We ran a collision-limit estimate on ωB97M(2)//PBE0-D3(BJ) on the gas-phase reaction Sn(OEt)4 → Sn(OEt)3 + OEt (remark: not checked against measurements) and found that its log10 of the upper-bound first-order rate constant (s⁻¹) in the high-pressure limit at 200 °C is -14.2, its log10 of the upper-bound first-order rate constant (s⁻¹) in the high-pressure limit at 300 °C is -7.9 and its log10 of the upper-bound first-order rate constant (s⁻¹) in the high-pressure limit at 400 °C is -3.5.

We ran ωB97X-D3(BJ) on the vapor-phase conversion of NbF₅ and AlH(CH₃)₂ into NbHF₄ and Al(CH₃)₂F by exchange of ligands and found that its S(products) − S(reactants) at 298 K and 1 bar is 12.9 J/(mol K) and its ΔZPVE from reactants to products is 4.1 kJ/mol.

We ran HSE06 on r2SCAN+rVV10 geometries on (Gd, Ti)-codoped ZrO₂ in the antipolar Pbca structure (6.25% and 3.12% cation substitution, respectively, with compensating vacancies at 1.56% of O sites) (stress-free, one quasi-random Zr29Gd2TiO63 cell) (remark: not checked against measurements; 4f levels left out) and found that its ΔE_HOMO relative to the polar Pca2_1 phase, aligned at the anions is -0.16 eV and its CBM relative to the polar Pca21 phase's CBM, anion-aligned is 0.33 eV.

When a substitutional Ti atom in Ru (P6₃/mmc) is calculated with r²SCAN, the relaxation volume in a 216-site supercell is 2.0 Å3, the separation between the defect atom and its nearest Ru neighbour is 2.66 Å and the Bader charge on the Ti point-defect atom is 1.45 e.

When the dissociation of adsorbed CH₃C(CH₂)OH into adsorbed CH₂C(CH₂)OH and H on Ni(111) is calculated with rev-vdW-DF2 (remark: not checked against measurements), the ΔE_rxn (species adsorbed separately) is -0.20 eV.

We ran transition-state theory on CCSD(T)//PBE0-D3(BJ) on the gas-phase reaction WCl4 + SiH4 → WHCl3 + SiH3Cl (remark: not checked against measurements; oxidative addition wasn't searched) and found that its common logarithm of the pseudo-unimolecular rate constant in s⁻¹ at 200 °C with the co-reactant at 100 Pa is -6.0, its common logarithm of the pseudo-unimolecular rate constant in s⁻¹ at 300 °C with the co-reactant at 100 Pa is -4.3 and its common logarithm of the pseudo-unimolecular rate constant in s⁻¹ at 400 °C with the co-reactant at 100 Pa is -3.1.

When the reaction Al-N + H2O → Al-OH + H-N of one molecule with one Al-N bond in Al₃O₃N with an amorphous structure (at one 1.87 Å bond picked for a low transition state, with the attacked Al bonded to 3 O and 1 N, and the leaving N to 4 Al at angles of 87°, 116° and 129° to the bond) is calculated with rev-vdW-DF2 on r2SCAN+rVV10 geometries (remark: the same calculation in r2SCAN+rVV10 missed its lab check on reaction energies; a learned potential made the glass; other bonds change too; the search is unsure in glasses with a metal; the attacked bond doesn't fully break), the net reaction energy E_rxn (reference: molecule in vacuum and empty glass matrix, negative values favorable) is 0.41 eV.

When the reaction O-H* + Hf(MeCp)2Me(OMe) → O-Hf(MeCp)2Me* + MeOH (Hf(MeCp)2Me(OMe) = methoxo(methyl)bis(methylcyclopentadienyl)hafnium) at a full inhibitor layer of (dimethylamino)trimethylsilane (bound by SiMe3(NMe2) + H* → SiC3H9* + C2H7N; 2.8 per nm²), less one molecule per cell, on amorphous SiO2 with 4.1 OH per nm² (1.45 nm² cell) is calculated with HSE06-D3(BJ)//r2SCAN+rVV10 (remark: not checked against measurements; one patch of a glass that a learned potential made; the separated products may be too high; the slab has a lower form), the overall energy change of reaction from isolated reactants to isolated products is 0.16 eV.

We ran GGA-PBEsol on Mn substituting for Al at the Σ5 (310)[001] symmetric tilt grain boundary in CsCl-type NiAl (one solute atom per 0.78 nm²) (remark: not checked against measurements) and found that its change in ideal work of separation per segregant atom, Rice-Wang thermodynamic model, segregant at its most favourable site on either fracture surface (negative if embrittling) is 0.00 eV.

We ran DFT-LDA on wurtzite AlN with Mg on 16.7% of the cation sites and Ta on 8.33% of the cation sites ((0001) film at +1% biaxial strain, one quasi-random Al36Mg8Ta4N48 cell, single domain) (remark: the same calculation in r2SCAN+rVV10 missed its lab check) and found that its d33,f (clamped film, out-of-plane) is 9.62 pm/V.

We ran transition-state theory on optB88-vdW//r2SCAN+rVV10 on the reaction C5H7O2* + H2 → Hacac + H* at a full inhibitor layer of acetylacetone (enol) (bound by Hacac → C5H7O2* + ½ H2; 3.3 per nm²) on clean (110) facet of Mo (1.54 nm² cell, gas at 10 Pa) (remark: r2SCAN+rVV10 missed its lab check on layers' densities and losses; the loss may only thin the layer) and found that its log₁₀ of the net reaction rate per surface site (s⁻¹) at 150 °C, side reactions ignored is -7.2, its log₁₀ of the net reaction rate per surface site (s⁻¹) at 250 °C, side reactions ignored is -5.4, its log₁₀ of the net reaction rate per surface site (s⁻¹) at 350 °C, side reactions ignored is -4.1 and its log₁₀ of the net reaction rate per surface site (s⁻¹) at 450 °C, side reactions ignored is -3.2.

We ran r2SCAN + T-matrix and Boltzmann transport on W on In's site in bixbyite In2O3 (Ia-3) (C2-symmetric In site, charge +3, no free-carrier scattering, 1e20 defects/cm³) (remark: this method missed its lab check on dopants that give free carriers) and found that its mean phonon-defect scattering rate at 0.5 THz (mass perturbation only) is 0.0058 ns⁻¹, its mean phonon-defect scattering rate at 1 THz (mass perturbation only) is 0.10 ns⁻¹, its mean phonon-defect scattering rate at 1.5 THz (mass perturbation only) is 0.63 ns⁻¹, its mean phonon-defect scattering rate at 2 THz (mass perturbation only) is 2.9 ns⁻¹, its mean phonon-defect scattering rate at 3 THz (mass perturbation only) is 20 ns⁻¹ and its mean phonon-defect scattering rate at 4 THz (mass perturbation only) is 24 ns⁻¹.

When AlI/IrAl(110) with mixed Al/Ir termination is calculated with rev-vdW-DF2, the minimum adsorbate–surface Al–Ir distance is 2.45 Å, the nearest-neighbour distance from adsorbate Al to surface Al is 2.89 Å and the d_Al–I of the adsorbed species is 2.48 Å.

We ran LAK ΔSCF on r2SCAN geometries on an In atom (with a share of the trapped electrons; neighbours O at 2.11, 2.12 and 2.18 Å; nearest metal In at 2.67 Å; 2.66 Å from the defect) at interstitial H (charge -1; as a hydroxyl; nearest metals Ga at 2.6 Å, In at 2.7 Å, In at 2.7 Å, In at 2.9 Å and Zn at 3.0 Å) in amorphous InGaZnO4 of low density (5.24 g/cm³) (remark: not checked against measurements; a learned potential made the glass; metals trap two of the electrons, and in HSE06 such forms are almost never as stable as charge +1; includes a lasting rearrangement of the glass; without the cell's charged background, about 0.2 eV higher per unit of positive charge) and found that its EB(In 3d) − ⟨EB(In 3d, defect-free film)⟩ is -0.12 eV.

We ran r²SCAN on near-interface H interstitial in the o-Hf₀.₅Zr₀.₅O₂(100)/a-SiO₂ stack (0.9 Å into the amorphous SiO2 from interface 1, bonded to 1 O at charge +1, bonded to 1 Si at charge -1, Fermi level at the VBM of orthorhombic Hf0.5Zr0.5O2, against H2 molecules) (remark: one site in one model; the H stays a proton, with its electrons on the stack's own atoms; not checked against measurements) and found that its formation energy for a defect charge of 0 is 1.80 eV.

When the polar dissociation of an isolated RuOF₃ molecule to RuF₃⁺ and O⁻ by electron impact is calculated with ωB97M-V//ωB97X-D3(BJ) (remark: not checked against measurements; unsure, as CCSD(T) disagrees; a ground state's spin is unsure), the reaction threshold energy from thermochemistry at 0 K is 12.97 eV.

We ran detailed balance with unit sticking on r2SCAN+rVV10//rev-vdW-DF2 on TiCl₄/TiN(100) with mixed N/Ti termination (remark: the same calculation in rev-vdW-DF2 missed its lab check on binding energies) and found that its base-10 logarithm of the desorption rate constant in s⁻¹ at 200 °C is -27.7, its base-10 logarithm of the desorption rate constant in s⁻¹ at 300 °C is -19.8 and its base-10 logarithm of the desorption rate constant in s⁻¹ at 400 °C is -14.2.

When a free film of rock salt (Fm-3m) AlN (bare, from bulk and surface energies alone) is calculated with one-shot HSE06 on r2SCAN+rVV10 orbitals and geometries (remark: the same calculation in r2SCAN+rVV10 missed its lab check; rough under about 2 nm), the thickness below which it is more stable than the wurtzite (P63mc) phase (at that phase's density) is 0.72 nm.

We ran r2SCAN+rVV10 on polar orthorhombic (Pca21) ZrO2 with Y on 6.25% of the cation sites and Nb on 6.25% of the cation sites ((001) film at +2% biaxial strain, one quasi-random Zr28Y2Nb2O64 cell) and found that its mean qB(Y) is 2.26 e, its mean qB(Zr) is 2.69 e, its mean qB(Nb) is 2.87 e and its mean qB(O) is -1.34 e.

When a free-standing (100) slab of antipolar orthorhombic (Pbca) ZrO₂ with 6 cation layers (indexed on a 10.1 × 5.3 × 5.1 Å cell, with 1 × (O replaced by 2 F) on each face per 27 Å² cell) is calculated with r2SCAN+rVV10 (remark: not checked against measurements), the effective coordination number in cation layer 1 from the surface, averaged over both faces is 5.8, the effective coordination number in cation layer 2 from the surface, averaged over both faces is 6.8 and the effective coordination number in cation layer 3 from the surface, averaged over both faces is 6.9.

When the second intermediate minimum on the reaction profile for Si–N scission by HF₂⁻ in the water-solvated silicon nitride model cluster Si(NH₂)F₂-N(SiH₃)₂ (3 further explicit waters, etchant at 1 mol/L, associative path; at this point: adduct) is calculated with ωB97M-V/SMD//B3LYP-D4, the WBI of the Si–N bond to the leaving group is 0.77, the IAO charge on the central Si atom is 1.95 e and the intrinsic atomic orbital (IAO) charge of the departing nitrogen is -1.32 e.

We ran HSE06 ΔSCF on r2SCAN+rVV10 geometries on a surface Ge atom (bonded to 3 Ge, and to C of the adsorbate; 0.4 Å below the adsorbate-free surface's top heavy atom) beside reacted GaMe3 (split into C2H6Ga (on Ge) and CH3 (on Ge)) on clean Ge(100)-p(2×2) with buckled dimers (coverage 0.78 per nm²) (remark: its lab check passed, but had no case like this; a 3p hole stands in for the 3d one; other products may be lower) and found that its BE(Ge 3d5/2) relative to E_vac of the surface prior to adsorption (single-line experimental calibration) is 33.80 eV and its Ge 3d5/2 CLS relative to the substrate component is -0.02 eV.

When Au1 Cu1 Sn1 (I4/mmm) is calculated with r2SCAN with spin–orbit coupling + Boltzmann transport (remark: the same calculation in r2SCAN missed its lab check), the electrical resistivity due to phonon scattering at 295 K, current along a is 10.0 micro-ohm cm, the c-axis phonon-limited resistivity at 295 K is 17.9 micro-ohm cm and the orientationally averaged phonon-limited resistivity at 295 K is 11.7 micro-ohm cm.

When Mo(CO)6 adsorbed on a full inhibitor layer of trichloro(propyl)silane (bound by Si(nPr)Cl3 + H* → SiC3H7Cl2* + HCl; 2.6 per nm²), less one molecule per cell, on amorphous Si3N4 with 4.3 NH2 and 4.3 NH per nm² (1.16 nm² cell) is calculated with transition-state theory on r2SCAN+rVV10 (remark: not checked against measurements; one patch of a glass that a learned potential made; the slab has a lower form; with estimated vibrations), the Arrhenius activation energy Ea,des for desorption of the intact molecule, T = 250 °C is 0.41 eV, the log10(ν_des / s⁻¹) for desorption of the intact molecule at 250 °C is 16.4, the log10[k_des,mol (s⁻¹)] at 150 °C is 11.5, the log10[k_des,mol (s⁻¹)] at 250 °C is 12.5 and the log10[k_des,mol (s⁻¹)] at 350 °C is 13.1.

We ran CCSD(T)//ωB97X-D3(BJ) on the gas-phase dissociation ZnCl(OiPr) → Zn(OiPr) + Cl (remark: not checked against measurements) and found that its BDE(0 K) is 4.54 eV.

We ran r2SCAN with half a core hole on an O atom (neighbours In at 2.09 Å (which has 5 O), In at 2.16 Å (6 O), In at 2.19 Å (6 O), In at 2.38 Å (5 O)) in amorphous multicomponent oxide with In, Ga and Zn cations in a mole ratio of 10:1:1 (defect-free, quenched sample 4, 1 eV broadening, energy scale calibrated to ZnO's measured peak) (remark: not checked against measurements; a learned potential made the glass) and found that its O K-edge XAS peak cross-section (1st of 2 peaks) is 1.56 Mb and its O K-edge absorption cross section at the 2nd of 2 peaks is 0.81 Mb.

When SiF4 adsorbed on bare Ir(111) (coverage 0.98 per nm², intact) is calculated with r2SCAN+rVV10, the Bader net charge on the adsorbed molecule or its fragments is -0.05 e and the ΔΦ is -0.13 eV.

We ran HSE on diffusion of interstitial Cu in tetragonal GeO₂ (path: the lowest for long-range travel along one line, charge +2) (remark: not checked against measurements) and found that its barrier height for migration is 0.39 eV and its ΔVm (> 0 if the migration barrier rises under compression) is 0.7 Å3.

We ran r2SCAN+rVV10 on the band of the antisymmetric deformation of CH3 bonded to N (mixed with the antisymmetric deformation of CH3 bonded to C; scissor of CH2 bonded to C and N; 10 modes per cell) at the reacting site after the step Hf(NEtMe)4 → Hf(NEtMe)3* + NEtMe* on clean Si(100)-p(2×2) with buckled dimers (1.2 nm² cell) (remark: the product may have lower forms) and found that its intensity-weighted harmonic frequency ΣI_iω_i/ΣI_i is 1460 cm-1 and its harmonic band position after H → D exchange is 1048 cm-1.

We ran scalar-relativistic r2SCAN on a free pair of neutral chlorine and xenon atoms (lowest electronic state found, positive if the Xe end is positive) and found that its dipole moment at R = 1.2 Å is -0.67 D, its dipole moment at R = 1.3 Å is 0.27 D, its dipole moment at R = 1.4 Å is 0.45 D, its dipole moment at R = 1.5 Å is 0.56 D, its dipole moment at R = 1.6 Å is 0.09 D and its dipole moment at R = 1.8 Å is -0.35 D.

When the gas-phase dissociative electron attachment e⁻ + La(SH)2 → La(SH)⁻ + SH is calculated with ωB97M-V//ωB97X-D3(BJ) (remark: not checked against measurements), the reaction threshold energy from thermochemistry at 0 K is 2.92 eV.

We ran RPBE//rev-vdW-DF2 on SiCl2 adsorbed on Si-terminated tetragonal MoSi2(112) (remark: the same calculation in rev-vdW-DF2 missed its lab check on binding energies) and found that its harmonic ΔG_ads at 200 °C, 10 Pa is -0.09 eV, its harmonic ΔG_ads at 300 °C, 10 Pa is 0.17 eV and its harmonic ΔG_ads at 400 °C, 10 Pa is 0.43 eV.